Calculated properties

Within HSE06, the (100) surface plane of Ba3Sr2Ca (space group Cmmm, no. 65) (thickness t = 9.9 Å) (remark: doubtful) is found to have a density of electronic states g(E) within roughly 0.2 eV on either side of the Fermi level of 1.050 states/eV per atom.